Task: estimate the DFT (LDA) result for Ca-doped rock-salt MgO (2 Ca replacing Mg in 16 formula units) (one quasi-random cell, stress-free, space group Fmmm, pseudocubic axes a ≤ b ≤ c) (remark: not checked against measurements).
Answer: a-axis length 4.244 angstrom, length of lattice vector b 4.244 angstrom, unit cell parameter c 4.244 angstrom, formula-unit volume 19.11 Å3 and largest absolute difference between a cell angle and 90° 0.1 degrees

Q: What does DFT-PBEsol give for wurtzite AlN doped with 8.33% La on the cation sites ((0001) film at +1% biaxial strain, one quasi-random Al44La4N48 cell) (remark: not checked against measurements)?
A: The cell length a is 3.218 angstrom and the c lattice parameter is 5.041 angstrom.

Task: estimate the DFT (LDA) result for Pca2₁ Hf$_{0.5}$Zr$_{0.5}$O$_{2}$ with 6.25% Y on cation sites, compensated by vacancies on 1.56% of O sites (stress-free, one quasi-random Hf15Zr15Y2O63 cell).
Answer: cell length a 5.207 angstrom, unit-cell dimension along the b axis 5.012 angstrom and c lattice parameter 5.042 angstrom

Task: estimate the DFT-PBEsol result for Pca2₁ ZrO$_{2}$ with 12.5% La on cation sites and 6.25% F on anion sites (stress-free, one quasi-random Zr28La4O60F4 cell) (remark: not checked against measurements).
Answer: cell length a 5.327 angstrom, unit-cell dimension along the b axis 5.127 angstrom and c lattice parameter 5.178 angstrom

Q: What does DFT (r2SCAN) give for Pca2₁ HfO$_{2}$ with an uncompensated oxygen-vacancy concentration of 3.12% of the O sublattice ((111) film at +2% biaxial strain, Hf32O62 cell) (remark: not checked against measurements)?
A: The cell length a is 5.293 angstrom, the unit-cell dimension along the b axis is 5.072 angstrom and the c lattice parameter is 5.074 angstrom.

Task: estimate the DFT (LDA) result for LaLuO$_{3}$ perovskite ((001) film at +1% biaxial strain, space group P21/m, pseudocubic axes a ≤ b) (remark: not checked against measurements).
Answer: a-axis length 4.146 angstrom, length of lattice vector b 4.146 angstrom, unit cell parameter c 4.075 angstrom, formula-unit volume 69.99 Å3, average bond angle at the anions bridging octahedra 142.5 degrees and largest absolute difference between a cell angle and 90° 1.8 degrees

Q: What does DFT-PBEsol give for rutile TiO$_{2}$ codoped with 2 In_Ti and 1 Mo_Ti per 8 f.u. (lowest arrangement found, stress-free, space group Imm2, the ideal rutile cell's axes a ≤ b) (remark: not checked against measurements)?
A: The a-axis length is 4.721 angstrom, the length of lattice vector b is 4.721 angstrom, the unit cell parameter c is 3.054 angstrom, the formula-unit volume is 33.99 Å3 and the largest absolute difference between a cell angle and 90° is 3.0 degrees.

Q: What does DFT (r2SCAN) give for AlN in the flat-layer P6_3/mmc-type hexagonal structure (planarity imposed), with Ca on 8.33% and Si on 8.33% of cation sites (clamped to the wurtzite phase's (0001) plane at +3% biaxial strain, one quasi-random Al40Ca4Si4N48 cell) (remark: not checked against measurements)?
A: The cell length a is 3.239 angstrom and the c lattice parameter is 4.321 angstrom.

Q: What does r2SCAN+rVV10 give for wurtzite GaN with Li on 12.5% of the cation sites and Hf on 25% of the cation sites (stress-free, one quasi-random Ga30Hf12Li6N48 cell) (remark: not checked against measurements)?
A: The cell length a is 3.315 angstrom and the c lattice parameter is 5.113 angstrom.

Task: estimate the r2SCAN+rVV10 result for Al$_{0.75}$Sc$_{0.25}$N, layered hexagonal, buckling suppressed by constraint, Y dopant on 4.17% of cation sites (stress-free, one quasi-random Al34Sc12Y2N48 cell) (remark: not checked against measurements).
Answer: cell length a 3.421 angstrom and c lattice parameter 4.308 angstrom

Q: What does DFT-PBEsol give for rutile TiO$_{2}$ codoped with 1 Sc_Ti and 1 Ta_Ti per 16 f.u. (lowest arrangement found, stress-free, space group Fmm2, the ideal rutile cell's axes a ≤ b) (remark: not checked against measurements)?
A: The a-axis length is 4.614 angstrom, the length of lattice vector b is 4.614 angstrom, the unit cell parameter c is 2.967 angstrom, the formula-unit volume is 31.58 Å3 and the largest absolute difference between a cell angle and 90° is 0.1 degrees.

Task: estimate the DFT-PBEsol result for AlN in the flat-layer P6_3/mmc-type hexagonal structure (planarity imposed), with Zn on 8.33% and Si on 8.33% of cation sites (stress-free, one quasi-random Al40Zn4Si4N48 cell) (remark: not checked against measurements).
Answer: cell length a 3.294 angstrom and c lattice parameter 4.182 angstrom